DFT results

Calculations on Fe2PtB2 (P4/mbm) with HISS yield a DOS near E_F (about ±0.2 eV) of 0.274 states/eV per atom, a spin polarization near the Fermi level of -53.49 % and a maximum local spin moment of 2.938 μ_B.

Calculations on ZrV2S (Cmcm) (in the ZrTi2S lattice) with optB88-vdW yield a DOS near E_F (about ±0.2 eV) of 0.643 states/eV per atom.

With DFT (PBEsol), we obtain for InLaPd2 (R-3m) a DOS near E_F (about ±0.2 eV) of 0.529 states/eV per atom and a Fermi velocity averaged over the Fermi surface of 5.729 10⁵ m/s.

With HSE06+D3(BJ), we obtain for PdNSe2F6 (Cmmm) (remark: doubtful: the k-mesh, or the interpolation on it, may be too coarse) a DOS near E_F (about ±0.2 eV) of 0.055 states/eV per atom.

With DFT-LDA, we obtain for Y3NiZn2Al3 (P-62m) (+2% uniaxial strain along [0001], other dimensions held) a DOS near E_F (about ±0.2 eV) of 0.729 states/eV per atom.

Calculations on Co5Al (P-62m) (under biaxial strain of -1% in the (0001) plane) with DFT (r2SCAN) yield a DOS near E_F (about ±0.2 eV) of 0.680 states/eV per atom, a spin polarization near the Fermi level of -58.05 % and a maximum local spin moment of 1.806 μ_B.

With vdW-DF2, we obtain for Nb8Fe (Fmmm) (at a pressure of 8 GPa) a DOS near E_F (about ±0.2 eV) of 0.931 states/eV per atom.

Calculations on Ni2Al3 (I4/mmm) with hybrid DFT (HSE06) yield a DOS near E_F (about ±0.2 eV) of 0.186 states/eV per atom.

Calculations on B2 PdAl with DFT-LDA yield a DOS near E_F (about ±0.2 eV) of 0.311 states/eV per atom and a Fermi velocity averaged over the Fermi surface of 10.54 10⁵ m/s.

With WC, we obtain for Ni4Au3 (I4/mmm) a DOS near E_F (about ±0.2 eV) of 1.226 states/eV per atom, a spin polarization near the Fermi level of -67.37 % and a maximum local spin moment of 0.525 μ_B.

With SCAN+rVV10, we obtain for sodium titanium disulfide (P-3m1) (at a pressure of 5 GPa) a DOS near E_F (about ±0.2 eV) of 0.548 states/eV per atom and a Fermi velocity averaged over the Fermi surface of 3.446 10⁵ m/s.

With hybrid DFT (HSE06), we obtain for Ga4Se3S2 (C2/m) a DOS near E_F (about ±0.2 eV) of 0.166 states/eV per atom.